Simulation summary

With r2SCAN+rVV10, we obtain for the Pd_5 cluster on α-cristobalite SiO2(101) (2.4 OSiMe3/nm², 2.4 OH/nm²) (lowest form found, unreacted with the surface) (remark: this method missed its lab check; an atom lies within the surface; this method wrongly makes the bulk metal magnetic) an energy per atom relative to the bulk metal of 1.90 eV.